ordered Ba0.5Ca0.5 [P-3m1, trigonal]
functional: GGA-PBEsol
ρ0λ along c: 23.88 10⁻¹⁶ Ω m²